Task: estimate the rev-vdW-DF2 result for the reaction TaNCl3* → TaCl3* + N* on N-terminated ε-TaN(10-11) (remark: the saddle is mainly another motion than the bond's breaking).
Answer: Ta-N bond length in the transition state (breaking bond) 3.63 Å, imaginary frequency of the transition state (magnitude, rigid slab) 44 cm⁻¹, Q_ads^TS (Bader, net) -1.21 e and ZPE correction to Ea,fwd -0.02 eV